DFT results

Task: estimate the TASK on r2SCAN+rVV10 geometries result for Ta-doped 2H-WSe2 (P63/mmc) with 2% of W sites substituted (3.2×10²⁰ cm⁻³) (bulk layered material, ordered neutral dopants, lattice constants fixed at pristine r2SCAN+rVV10 values, SOC neglected) (remark: the same calculation in HSE06 missed its lab check; the sampled k-points may miss some valleys).
Answer: optical effective mass of the undoped host with the same number of holes in a jellium background 0.820 m0 and unscreened plasma energy of the pristine host with as many holes and a uniform compensating background charge 0.736 eV

Task: estimate the transition-state theory on rev-vdW-DF2//r2SCAN+rVV10 result for the reaction CH3* + H* → CH2* + H2(g) (elimination from an adsorbed fragment; the group's H leaves with the other site's H, and its C atom bonds to that site) at two neighbouring top atoms (Si-CH3 and Si-H) on otherwise H-covered 4H-SiC(0001) (0.98 nm² cell) (remark: not checked against measurements).
Answer: log10 of the barrier-crossing rate constant (k in s⁻¹) at 1100 °C 0.3, log10 of the barrier-crossing rate constant (k in s⁻¹) at 1350 °C 2.3 and log10 of the barrier-crossing rate constant (k in s⁻¹) at 1600 °C 3.8

Q: What does r2SCAN+rVV10 give for a free-standing (101) film of 8 cation layers cut from polar orthorhombic (Pca21) ZrO2 (polar axis c, with 3 × (O replaced by NH) on each face per 37 Å² cell, faces named by its polarization as cut) (remark: not checked against measurements; the film left that phase as it relaxed, and what it became depends on the search)?
A: The cation-plane spacing d(1–2), numbered inwards from the face at the positive end of the polarisation is 1.528 Å, the cation-plane spacing d(2–3), numbered inwards from the face at the positive end of the polarisation is 2.011 Å, the cation-plane spacing d(3–4), numbered inwards from the face at the positive end of the polarisation is 1.667 Å, the cation-plane spacing d(4–5), numbered inwards from the face at the positive end of the polarisation is 2.012 Å, the cation-plane spacing d(5–6), numbered inwards from the face at the positive end of the polarisation is 1.667 Å and the cation-plane spacing d(6–7), numbered inwards from the face at the positive end of the polarisation is 2.012 Å.

Task: estimate the HSE06 ΔSCF result for the mean line of the regular O atoms inside the amorphous InGaZn4O7 in a stack of a-HfO2/a-InGaZn4O7 stack (remark: one small model of the interface).
Answer: XPS binding energy of O 1s from the valence-band edge of amorphous InGaZn4O7, with single-line calibration to experiment 527.89 eV